{"formula": "zinc blende AlN with Sc on 4.17% of the cation sites", "case": "stress-free, one quasi-random Al46Sc2N48 cell", "xc": "HSE06 on r2SCAN+rVV10 geometries", "remark": "not checked against measurements", "highest occupied level relative to that of the wurtzite phase, aligned at the anions [eV]": -0.22, "shift of the conduction band minimum from its wurtzite-phase value, referenced to the anions [eV]": -1.24}
{"formula": "halite-type Al₀.₇₅Sc₀.₂₅N with gadolinium replacing 4.17% of the host cations", "case": "σ = 0, single SQS configuration, Al₃₄Sc₁₂Gd₂N₄₈", "xc": "HSE06 on r2SCAN+rVV10 geometries", "remark": "not checked against measurements; 4f levels left out", "highest occupied level relative to that of the wurtzite phase, aligned at the anions [eV]": 1.23, "shift of the conduction band minimum from its wurtzite-phase value, referenced to the anions [eV]": -0.92}
{"formula": "layered hexagonal (held flat) Al0.75Sc0.25N with O on 12.5% of the anion sites and compensating vacancies on 4.17% of the cation sites", "case": "stress-free, one quasi-random Al34Sc12N42O6 cell", "xc": "HSE06 on r2SCAN+rVV10 geometries", "remark": "not checked against measurements", "highest occupied level relative to that of the wurtzite phase, aligned at the anions [eV]": 0.44, "shift of the conduction band minimum from its wurtzite-phase value, referenced to the anions [eV]": -0.29}
{"formula": "rock salt Al0.67Sc0.33N with Mg on 8.33% of the cation sites and Hf on 8.33% of the cation sites", "case": "stress-free, one quasi-random Al24Sc16Hf4Mg4N48 cell", "xc": "HSE06 on r2SCAN+rVV10 geometries", "remark": "not checked against measurements", "highest occupied level relative to that of the wurtzite phase, aligned at the anions [eV]": 0.68, "shift of the conduction band minimum from its wurtzite-phase value, referenced to the anions [eV]": -0.85}
{"formula": "layered hexagonal GaN alloyed with Sc (33.3% of the cation sublattice), flat layers imposed", "case": "σ = 0, single SQS configuration, Ga₃₂Sc₁₆N₄₈", "xc": "HSE06 on r2SCAN+rVV10 geometries", "remark": "not checked against measurements", "highest occupied level relative to that of the wurtzite phase, aligned at the anions [eV]": 0.87, "shift of the conduction band minimum from its wurtzite-phase value, referenced to the anions [eV]": 0.00}
{"formula": "halite-type Al₀.₈₃Sc₀.₁₇N with indium replacing 2.08% of the host cations", "case": "σ = 0, single SQS configuration, Al₃₉Sc₈InN₄₈", "xc": "HSE06 on r2SCAN+rVV10 geometries", "remark": "not checked against measurements", "highest occupied level relative to that of the wurtzite phase, aligned at the anions [eV]": 1.06, "shift of the conduction band minimum from its wurtzite-phase value, referenced to the anions [eV]": -0.53}
{"formula": "rock salt Al0.67Sc0.33N with Ca on 4.17% of the cation sites and O on 4.17% of the anion sites", "case": "stress-free, one quasi-random Al30Sc16Ca2N46O2 cell", "xc": "HSE06 on r2SCAN+rVV10 geometries", "remark": "not checked against measurements", "highest occupied level relative to that of the wurtzite phase, aligned at the anions [eV]": 0.70, "shift of the conduction band minimum from its wurtzite-phase value, referenced to the anions [eV]": -0.78}
{"formula": "cubic rocksalt (B1) GaN with magnesium and niobium substituting 16.7% and 8.33% of the cations, respectively", "case": "σ = 0, single SQS configuration, Ga₃₆Mg₈Nb₄N₄₈", "xc": "HSE06 on r2SCAN+rVV10 geometries", "remark": "not checked against measurements", "highest occupied level relative to that of the wurtzite phase, aligned at the anions [eV]": -0.03, "shift of the conduction band minimum from its wurtzite-phase value, referenced to the anions [eV]": -0.21}